First-principles data

With r²SCAN+SOC, we obtain for the (111) surface of L12 TiRh3 (8.8-Å-thick slab) a surface formation energy of 2.30 J m⁻². With r²SCAN+SOC, we obtain for a neutral N interstitial defect (N_i) in Sc4Rh3Cu (space group P4/mmm, #123) (vs. pure elements, 32 atoms/cell) (remark: doubtful: it includes the strain energy of another functional's geometry) a formation energy E_f of -2.16 eV.